DFT results

single-silanol-terminated (101) surface of α-cristobalite SiO$_{2}$ with a hydroxyl density of 4.9 nm⁻², etch step (*O)3Si(SH) + H2O(g) → (*O)3Si(OH) + H2S(g) (H2O replacing SH), 1.63 nm² cell by transition-state theory on RPBE//r2SCAN+rVV10 (remark: r2SCAN+rVV10 missed its lab check on barriers; a higher saddle may lie on the way) -> log base 10 of the number of barrier crossings per second per open site from the gas at 25 °C and 1 Torr -16.1, log base 10 of the number of barrier crossings per second per open site from the gas at 250 °C and 1 Torr -8.4, log base 10 of the number of barrier crossings per second per open site from the gas at 600 °C and 1 Torr -4.2, decadic logarithm of the barrier-crossing rate constant in s⁻¹ from the adsorbed state at 25 °C -11.1, decadic logarithm of the barrier-crossing rate constant in s⁻¹ from the adsorbed state at 250 °C -1.0, decadic logarithm of the barrier-crossing rate constant in s⁻¹ from the adsorbed state at 600 °C 4.3
otherwise hydrogen-terminated Si(110) surface, band of the wag of SiH2 bonded to Cl and Si (one mode per cell) at the reacting site before the step SiH2Cl* → SiH* + HCl(g) (at two bonded surface atoms (Si-SiH2Cl and Si-H)), 1.3 nm² cell by rev-vdW-DF2 (remark: not checked against measurements) -> IR intensity per cell from the dynamic dipole normal to the surface 94 km/mol
SrPt2 [Fd-3m], r2SCAN structure by DFT (PBEsol) -> G/A (ballistic) across (001) 0.616 ×10¹⁵ S/m², G/A (ballistic) across (110) 0.630 ×10¹⁵ S/m², G/A (ballistic) across (111) 0.602 ×10¹⁵ S/m²
hydrogen-terminated 4H-SiC(0001) surface with one H bonded to each topmost Si, aniline adsorbed, 0.98 nm² cell by transition-state theory on r2SCAN+rVV10 (remark: not checked against measurements; on the hexagonally stacked one of this polytype's two terraces) -> Arrhenius parameter E$_{a}$ of molecular desorption at 250 °C 0.35 eV, log10 of the frequency factor for molecular desorption in s⁻¹ at 250 °C 16.4, base-10 logarithm of the rate constant for desorption of the intact molecule in s⁻¹ at 150 °C 12.2, base-10 logarithm of the rate constant for desorption of the intact molecule in s⁻¹ at 250 °C 13.0
α-alumina, C$_{O}$–H$_{i}$ center, charge 0, spin 1/2, about C1 symmetry, nucleus: H with 1 C at 1.09 Å and 1 Al at 1.86 Å, part of the defect, 1.09 Å from the atom with the most spin by hybrid DFT (HSE06) -> ¹H A-tensor principal component of least magnitude 10.5 MHz, intermediate-magnitude principal value of the ¹H hyperfine tensor -21.4 MHz, ¹H A-tensor principal component of greatest magnitude -58.4 MHz
B-tantalum pentoxide, point defect Mo$_{Ta}$ by hybrid DFT (HSE06) (remark: less sure for a partly filled d or f shell; the host's gap is unsure) -> (+1/0) CTL above the VBM 2.87 eV, (+1/0) CTL below the CBM 1.89 eV
amorphous InGaZnO4 of low density (4.75 g/cm³), O atom (bonded to 1 In, 1 Ga and 1 Zn; 3.07 Å from the defect) at an O vacancy holding two H (charge +2; as one H on metal and a hydroxyl; the missing O was bonded to 2 In and 1 Ga; nearest metals Ga at 1.7 Å, In at 2.0 Å, In at 2.3 Å, In at 3.6 Å and Zn at 4.6 Å) by DFT (r2SCAN) (remark: not checked against measurements; a learned potential made the glass; without the cell's charged background, about 0.2 eV higher per unit of positive charge; with the core hole its sign may differ) -> O 1s binding energy shift without final-state effects, relative to the O average in the defect-free film 0.24 eV, initial-state oxygen 1s core-electron binding energy minus that of the same atom without the defect 0.33 eV
YPtGe [Pnma, no. 62], r2SCAN structure, axes b < a < c by r2SCAN with spin–orbit coupling -> mean Fermi velocity v$_{F}$ 5.54 ×10⁵ m/s
amorphous carbon-doped silicon oxide (SiCOH) with a methyl/Si molar ratio of two thirds (represented by Si$_{27}$C$_{18}$O$_{45}$H$_{54}$), reaction Si-O + H2S → Si-SH + H-O of one molecule with one Si-O bond, at one 1.63 Å bond picked as typical, with the attacked Si bonded to 3 O and 1 C, and the leaving O to 2 Si at an angle of 148° to the bond by transition-state theory on r2SCAN+rVV10 (remark: not checked against measurements; the glass is a bond-switching model; rough, as the saddle's unstable mode wasn't resolved; no tunnelling or back reaction) -> pre-exponential factor including the ZPE term at 900 °C (log10 of the value in s⁻¹) 11.4
clean (100)-oriented TiN surface, bis(cyclopentadienyl)dihydridomolybdenum adsorbed on a full inhibitor layer of bis(dimethylamino)dimethylsilane (bound by SiMe2(NMe2)2 → SiC4H12N* + C2H6N*; 1.1 per nm²), 1.78 nm² cell by optB88-vdW//r2SCAN+rVV10 (remark: not checked against measurements; its electronic state is in doubt) -> E$_{ads}$ of the molecule (negative = bound) -0.81 eV
AlH(CH$_{3}$)$_{2}$ adsorbate on the Al/Co-terminated CoAl(110) facet by RPBE//rev-vdW-DF2 (remark: the same calculation in rev-vdW-DF2 missed its lab check on binding energies; some starts fell apart, so it may be short-lived) -> Gibbs free energy change on adsorption (harmonic) at 200 °C and 10 Pa -0.55 eV, Gibbs free energy change on adsorption (harmonic) at 300 °C and 10 Pa -0.30 eV, Gibbs free energy change on adsorption (harmonic) at 400 °C and 10 Pa -0.05 eV
Hf$_{0.5}$Zr$_{0.5}$O$_{2}$:Ga (Pca2₁, 6.25% cation-site substitution, 1.56% of O sites vacant for charge balance), (001) film at -3% biaxial strain, one quasi-random Hf15Zr15Ga2O63 cell, lowest unconstrained path found for polarization reversal in 32 formula units by HSE06 on r2SCAN+rVV10 geometries -> computed VBM–CBM gap (at the transition state) 5.16 eV
the gas-phase dissociative ionization e⁻ + Co(EtCp) → Co + EtCp⁺ + 2 e⁻ by PBE0-D3(BJ)//ωB97X-D3(BJ) (remark: not checked against measurements; a ground state's spin is unsure) -> thermodynamic threshold energy at 0 K 10.51 eV
perovskite CaTiO$_{3}$ with 4 Ca replaced by La and 4 Ti by Al in a supercell of 8 formula units, one quasi-random cell, stress-free, space group P1, pseudocubic axes a ≤ b ≤ c by PBEsol on r2SCAN+rVV10 geometries (remark: this method missed its lab check) -> ε$_{∞}$ along a 5.29, ε$_{∞}$ (E ∥ b) 5.27, optical-frequency dielectric constant for E ∥ c 5.33
N-adsorbed OsAl(110) surface in the CsCl structure, 1 N atom per cell, 102 Å² surface cell by DFT (r2SCAN) (remark: the bare face reconstructs in this cell) -> d(Al–N), mean over bonds between added atoms and substrate 1.99 Å, d(Os–N), mean over bonds between added atoms and substrate 1.88 Å
MoC [P-6m2], Cu migration by the vacancy mechanism, on Mo's site, paired with a vacancy of Mo by DFT (r2SCAN) -> QTAIM (Bader) net atomic charge of Cu at the saddle point 0.54 e, magnetic moment of Cu at the transition state 0.0 μB, defect relaxation volume in the saddle-point configuration -0.4 Å^3, minimum Cu-C distance at the transition state 2.25 Å, minimum Cu-Mo distance at the transition state 2.78 Å
gaseous Mo(C4H6)⁺, quartet, cation of: (butadiene)molybdenum by ωB97X-D3(BJ) -> charge on the Mo atom from Hirshfeld population analysis (HPA) 0.85 e, Hirshfeld charge on the butadiene ligand 0.15 e, Hirshfeld spin population ρ$_{spin}$(Mo) 2.87, Hirshfeld spin population on the butadiene ligand 0.13
lone iron adatom on suspended monolayer 1H-WS$_{2}$ with a tungsten monovacancy, where it lands by r2SCAN+rVV10 (remark: this method missed its lab check) -> absolute out-of-plane displacement from the sheet mid-plane 0.00 Å
In-Ga-Zn oxide (amorphous, 1:3:6 metal atomic ratio), O atom (neighbours Ga at 1.83 Å (which has 4 O), Zn at 1.95 Å (4 O), Zn at 1.95 Å (4 O)), defect-free, quenched sample 3, 1 eV broadening, energy scale calibrated to ZnO's measured peak by r2SCAN with half a core hole (remark: such values missed their lab check; a learned potential made the glass) -> X-ray absorption onset E$_{onset}$ at the O K edge (0.25 Mb criterion) 532.23 eV, normalized first moment of the O K-edge XAS spectrum over 528–548 eV 539.00 eV, O K-edge XAS peak position (1st of 2 peaks) 536.5 eV, E$_{peak}$ (O K-edge XAS, 2nd of 2 peaks) 544.0 eV
gas-phase reaction MoF5(NEtMe) → MoF5 + NEtMe by r2SCAN-D4//PBE0-D3(BJ) (remark: not checked against measurements) -> bond dissociation enthalpy (BDE) at 298 K 222.3 kJ/mol
gas-phase dissociative electron attachment e⁻ + GeHMe3 → GeMe3 + H⁻ by r2SCAN-D4//ωB97X-D3(BJ) (remark: not checked against measurements) -> thermodynamic threshold energy at 0 K 2.83 eV
clean Si(001)-2×1, with its top layer of Ge, reaction PH3(g) → PH2* + H* (dissociative adsorption) at the two atoms of one dimer (bare Ge and bare Ge), 2.36 nm² cell by HSE06-D3(BJ)//r2SCAN+rVV10 (remark: not checked against measurements) -> adsorption energy prior to reaction, negative for binding -1.19 eV, energy of reaction, from isolated reactants to product -1.67 eV
bare (101) surface of anatase TiO$_{2}$, ordered monolayer of the phosphonic acid C12H27O3P (R-PO(OH)2 → RPO3H* + H*, R = dodecyl, H* on a surface anion) by BEEF-vdW on rev-vdW-DF2 geometries (remark: this kind of calculation missed its lab check; at one density or more, protons moved, so the layer isn't quite the equation's product) -> optimal packing density among 2.58, 3.45 and 5.17 (lowest energy per molecule) 2.58 molecules/nm²
polar tetragonal (P4mm) BaTiO$_{3}$(001) slab between the (001) faces of two short-circuited chromium electrodes, 17 cation planes thick, ending in BaO, bcc Cr strained to fit the film, abrupt single-domain model, polarity named as it started, planes counted from the interface that the polarization points away from by r2SCAN+rVV10 (remark: not checked against measurements; the film lost most of its polarization as it relaxed) -> DOS at the Fermi level in cation layer 7 0.010 per eV per cation, DOS at the Fermi level in cation layer 8 0.94 per eV per cation, DOS at the Fermi level in cation layer 9 0.014 per eV per cation, DOS at the Fermi level in cation layer 10 1.2 per eV per cation, DOS at the Fermi level in cation layer 11 0.015 per eV per cation, DOS at the Fermi level in cation layer 12 1.0 per eV per cation
bond scission of adsorbed SiHCl$_{2}$ that gives SiHCl* and Cl* on nickel (111) by optB88-vdW//rev-vdW-DF2 (remark: the same calculation in rev-vdW-DF2 missed its lab check) -> energy barrier for the surface reaction from the adsorbed initial state 0.04 eV
wurtzite-structure AlN containing 8.33 at.% magnesium and 8.33 at.% silicon relative to total cations, (0001) film at -2% biaxial strain, one quasi-random Al40Mg4Si4N48 cell by r2SCAN+rVV10 -> effective coordination number of nitrogen 3.8, average first-shell bond length of N 1.862 Å
non-crystalline SiCN hydrogenated to 39 at.% H (cell formula Si$_{36}$N$_{22}$C$_{28}$H$_{54}$), one Kr atom by transition-state theory on PBE0-D3(BJ) on r2SCAN+rVV10 geometries (remark: not checked against measurements; the glass is a bond-switching model; uncertain by an order of magnitude or more; a real film may be far more permeable) -> lg P at 25 °C (permeability P in mol/(m·s·Pa), dilute permeant, median over 5 cells) -28.8, lg P at 200 °C (permeability P in mol/(m·s·Pa), dilute permeant, median over 5 cells) -23.5, lg P at 400 °C (permeability P in mol/(m·s·Pa), dilute permeant, median over 5 cells) -20.7
the reaction Si3H8* + Cl* → SiH3SiH2SiH2* + HCl* on Si-terminated Mo5Si3(110) by harmonic transition-state theory on rev-vdW-DF2 (remark: this method missed its lab check on barriers; a bond is so stretched that an adsorbate may be little more than its pieces; only an estimate, as no saddle converged; a reactant or product has no intact minimum) -> lg(k$_{rev}$/s⁻¹) at 300 °C, site-normalised, unit coverages 11.7
decomposition of the HF adsorbate to F and H adatoms on silicon-terminated NbSi$_{2}$(10$\bar{1}$2) by r2SCAN+rVV10//rev-vdW-DF2 (remark: the same calculation in rev-vdW-DF2 missed its lab check) -> energy barrier for the surface reaction from the adsorbed initial state 0.16 eV, transition-state level on the energy profile, with the gas-phase reactant as zero -0.08 eV
clean monoclinic WO$_{3}$(001), ordered monolayer of the amine C6H7N (R-NH2 → RNH2*, R = phenyl) by r2SCAN+rVV10 on rev-vdW-DF2 geometries (remark: not checked against measurements; a small difference, which magnifies errors) -> ΔE$_{rxn}$ per additional molecule for a coverage change from 1.84 to 3.69 nm⁻² (exothermic if negative) -1.6 eV
polar orthorhombic (Pca21) ZrO$_{2}$ with Ge on 3.12% of the cation sites, stress-free, one quasi-random Zr31GeO64 cell, single domain, axis 1 the long one and 3 along the polarization as counted from fluorite by DFT (PBEsol) (remark: not checked against measurements) -> stiffness matrix element C44 78 GPa, stiffness matrix element C55 76 GPa, stiffness matrix element C66 112 GPa
zircon-type hafnium silicate, point defect In$_{Hf}$ by DFT (r2SCAN) (remark: this charge state isn't settled) -> Bader charge of the In atom in charge state -3 2.10 e